DFT results

DFT-PBE gives rhombohedral ZrTiN2 [R-3m, #166] ((0001)-plane biaxial strain: +0.8%) a density of electronic states g(E) within roughly 0.2 eV on either side of the Fermi level of 0.387 states/eV per atom, a strain energy of 1.807 meV atom⁻¹ and a mean biaxial stress (tension positive) of 3.544 GPa.